We ran r²SCAN on a Ba dopant on a Hf site in ordered Hf0.5Zr0.5O2 in #4 (alloy with an ordered atomic arrangement) (remark: this charge state isn't settled) and found that its Ba–O nearest-neighbour bond length for charge -1 is 2.32 angstrom, its distance of the Ba atom from the lattice site, charge -1 is 0.24 angstrom, its Ba–O nearest-neighbour bond length for charge -2 is 2.32 angstrom and its distance of the Ba atom from the lattice site, charge -2 is 0.18 angstrom. We ran DD-RSH-CAM on Ba on Ti's site in tetragonal PbTiO3 in P4mm and found that its Ba–O nearest-neighbour bond length for charge 0 is 2.47 angstrom, its distance of the Ba atom from the lattice site, charge 0 is 0.72 angstrom, its Ba–O nearest-neighbour bond length for charge -2 is 2.34 angstrom and its distance of the Ba atom from the lattice site, charge -2 is 0.33 angstrom.